crystal	space group	system	functional	remark	result
zincite (ZnO)	-	defect pair of a zinc vacancy defect and a nitrogen atom occupying an oxygen lattice site (Vac_Zn–N_O), M_tot = 2 μ_B at q = -1, M_tot = 1 μ_B at q = -2	HISS	one charge is never the lowest (negative U); such values missed their lab check	relaxation energy (charge -1, from the geometry of charge -2) 0.90 eV; Huang Rhys factor (charge -1, from the geometry of charge -2) 31; effective phonon energy (charge -1, along the -1/-2 configuration coordinate) 25 meV; relaxation energy (charge -2, from the geometry of charge -1) 1.23 eV; Huang Rhys factor (charge -2, from the geometry of charge -1) 31; effective phonon energy (charge -2, along the -1/-2 configuration coordinate) 37 meV
zinc blende ZnS	-	phosphorus atom occupying a sulfur lattice site (P_S), M_tot = 0 μ_B at q = +3, M_tot = 1 μ_B at q = +2	DD-r²SCAN	it has rearranged away from the named sites; one charge is never the lowest (negative U); such values missed their lab check	relaxation energy (charge +2, from the geometry of charge +3) 2.40 eV
beta-Ga2O3	C2/m	Mg on Ga's site next to a vacancy of Ga, on the Ga site with 4 O neighbours at a mean 1.84 Å and the Ga site with 4 O neighbours at a mean 1.84 Å, net spin 2 μB at charge +2 and 1 μB at charge +1	DD-r²SCAN	the same atoms are lower as another defect; such values missed their lab check	relaxation energy (charge +2, from the geometry of charge +1) 1.39 eV; Huang Rhys factor (charge +2, from the geometry of charge +1) 34; effective phonon energy (charge +2, along the +2/+1 configuration coordinate) 36 meV; relaxation energy (charge +1, from the geometry of charge +2) 1.50 eV; Huang Rhys factor (charge +1, from the geometry of charge +2) 34; effective phonon energy (charge +1, along the +2/+1 configuration coordinate) 40 meV
C	Fd-3m	defect pair of interstitial hydrogen and a substitutional sulfur impurity (H_i–S_C), M_tot = 1 μ_B at q = 0, M_tot = 0 μ_B at q = -1	HISS	such values missed their lab check	relaxation energy (charge 0, from the geometry of charge -1) 0.38 eV; Huang Rhys factor (charge 0, from the geometry of charge -1) 5.5; effective phonon energy (charge 0, along the 0/-1 configuration coordinate) 69 meV; relaxation energy (charge -1, from the geometry of charge 0) 0.29 eV; Huang Rhys factor (charge -1, from the geometry of charge 0) 4.5; effective phonon energy (charge -1, along the 0/-1 configuration coordinate) 64 meV
diamond cubic Si	Fd-3m	native silicon interstitial (Si_i), M_tot = 0 μ_B at q = +2, M_tot = 1 μ_B at q = +1	r2SCAN	one charge is never the lowest (negative U); such values missed their lab check	relaxation energy (charge +2, from the geometry of charge +1) 0.35 eV; Huang Rhys factor (charge +2, from the geometry of charge +1) 17; effective phonon energy (charge +2, along the +2/+1 configuration coordinate) 20 meV; effective phonon energy (charge +1, along the +2/+1 configuration coordinate) 18 meV
cubic Y2O3	Ia-3	zinc atom occupying an yttrium lattice site (Zn_Y), Y sublattice position coordinated by 6 O atoms, mean separation 2.28 Å, total spin magnetization 3 μB (charge state +2), 2 μB (charge state +1), metastable state of the +2 defect	DD-r²SCAN	the same atoms are lower as another defect; such values missed their lab check	relaxation energy (charge +2, from the geometry of charge +1) 0.94 eV; Huang Rhys factor (charge +2, from the geometry of charge +1) 25; effective phonon energy (charge +2, along the +2/+1 configuration coordinate) 30 meV; relaxation energy (charge +1, from the geometry of charge +2) 1.43 eV; Huang Rhys factor (charge +1, from the geometry of charge +2) 36; effective phonon energy (charge +1, along the +2/+1 configuration coordinate) 36 meV
ordered Hf0.5Zr0.5O2	Pc	native oxygen interstitial (O_i), M_tot = 0 μ_B at q = +2, M_tot = 1 μ_B at q = +1, metastable state at q = +1	DD-r²SCAN	one charge is never the lowest (negative U); from an extrapolated curve; such values missed their lab check	relaxation energy (charge +2, from the geometry of charge +1) 2.73 eV; Huang Rhys factor (charge +2, from the geometry of charge +1) 38
Ge-I	-	defect pair of a substitutional tin impurity and a substitutional sulfur impurity (Sn_Ge–S_Ge), M_tot = 1 μ_B at q = +1, M_tot = 0 μ_B at q = 0	HISS	it has rearranged away from the named sites; such values missed their lab check	relaxation energy (charge +1, from the geometry of charge 0) 0.62 eV; relaxation energy (charge 0, from the geometry of charge +1) 0.24 eV
h-BN	P63/mmc	B on N's site, net spin 1 μB at charge -1 and 0 μB at charge -2	HSE06	such values missed their lab check	relaxation energy (charge -1, from the geometry of charge -2) 1.18 eV; relaxation energy (charge -2, from the geometry of charge -1) 0.90 eV
alpha-quartz GeO2	P3121	P on Ge's site, net spin 1 μB at charge 0 and 0 μB at charge -1	HISS	one charge is never the lowest (negative U); such values missed their lab check	relaxation energy (charge 0, from the geometry of charge -1) 1.40 eV; Huang Rhys factor (charge 0, from the geometry of charge -1) 47; effective phonon energy (charge 0, along the 0/-1 configuration coordinate) 25 meV; relaxation energy (charge -1, from the geometry of charge 0) 1.43 eV; Huang Rhys factor (charge -1, from the geometry of charge 0) 46; effective phonon energy (charge -1, along the 0/-1 configuration coordinate) 27 meV
beta-Si3N4	P63/m	Hf on Si's site next to interstitial O, net spin 0 μB at charge 0 and 1 μB at charge -1	DD-r²SCAN	a lower electronic state was found; one charge is never the lowest (negative U); such values missed their lab check	relaxation energy (charge 0, from the geometry of charge -1) 2.85 eV; relaxation energy (charge -1, from the geometry of charge 0) 3.10 eV
sapphire (Al2O3)	-	defect pair of interstitial hydrogen and a silicon atom occupying an aluminum lattice site (H_i–Si_Al), M_tot = 1 μ_B at q = -1, M_tot = 0 μ_B at q = -2, metastable state at q = -1	r2SCAN	it has rearranged away from the named sites; such values missed their lab check	relaxation energy (charge -1, from the geometry of charge -2) 2.13 eV; Huang Rhys factor (charge -1, from the geometry of charge -2) 35; effective phonon energy (charge -1, along the -1/-2 configuration coordinate) 56 meV; relaxation energy (charge -2, from the geometry of charge -1) 2.00 eV; Huang Rhys factor (charge -2, from the geometry of charge -1) 29; effective phonon energy (charge -2, along the -1/-2 configuration coordinate) 62 meV